DFT results

With DFT (r2SCAN), we obtain for tristrontium aluminate (Sr3Al2O6) in R-3m, No. 166 a density of 4.06 g/cm³, an energy above competing phases of 29 meV/atom and a cohesive energy of 5.87 eV/atom.